Calculated properties

cubic TiH2; DFT (PBEsol) (remark: without LO-TO splitting); highest Γ-point phonon frequency: 1311 1/cm